Calculated properties

The (100) facet of rutile-type WO2 (d_slab = 12.5 Å) was studied in PBE, where its vacuum work function equals 5.89 eV. When WO2 (P21/c) is measured, the work function is 4.95 eV.

Neutral interstitial S in trigonal Mg6S5Se (#156) (36 atoms per supercell) was studied in PBEsol, where its maximum host-atom displacement equals 1.473 angstrom.

Within RPBE, neutral interstitial O in tetragonal HfZr2SiO8 (#82) (24-site supercell, all Δμ = 0 relative to the elemental phases) (remark: doubtful: it includes the strain energy of another functional's geometry) is found to have an energy of formation of 2.99 eV.

Within r2SCAN+D3(BJ), a two-dimensional (2D) nanosheet of monoclinic ordered SnS1.5Se0.5 (#8) (2L) (remark: doubtful) is found to have a hole effective mass (harmonic mean over directions) of 0.475 m0.

Within rev-vdW-DF2, neutral antisite Te on the W sublattice in hexagonal WMoSe2Te2 (#187) (24 atoms per supercell) is found to have a mean radial displacement of the defect's first coordination shell (positive outward) of 0.150 angstrom and a maximum host-atom displacement of 0.191 angstrom.

Within PBE, the (001) facet of clinopyroxene MgGeO3 (#15) (d_slab = 7.6 Å) (remark: doubtful: it includes the strain energy of another functional's geometry) is found to have a surface energy γ of 1.25 J m-2.

A sheet of Sn4Se3S5 was studied in PBE0@PBE (remark: doubtful), where its E_vac − E_CBM equals 4.75 eV.

Within PBE, Au substituting for Zn in MgZnGe2O6 (R3) (1 in 4) is found to have a total magnetic moment per cell of 1 μ_B and a maximum spin magnetic moment on a single atom of 0.491 μ_B.

Within r²SCAN, the (0001) facet of C40 WSi2 (d_slab = 11.0 Å) is found to have a vacuum work function of 4.23 eV. As measured, WSi2 (I4/mmm) has a work function of 4.7 eV (approximate mid-value of reported values).

A two-dimensional (2D) nanosheet of monoclinic ordered W0.5Mo0.5Te2 (#8) (2L) was studied in LDA (remark: doubtful), where its E_vac − E_CBM equals 3.96 eV.

A (11-20)-oriented film of ordered Sc0.5Al0.5N (parent-cubic {110} orientation, thickness of about 8 Å, with replacement of the outermost aluminum by boron) was studied in PBE, where its ionization potential (IP) equals 3.67 eV.

cubic perovskite KNiF3 was studied in PBEsol, where its maximum spin magnetic moment on a single atom equals 1.500 μ_B. When it is measured, the ordered moment is 2.2 μB (cubic, for Ni, 4.2 K).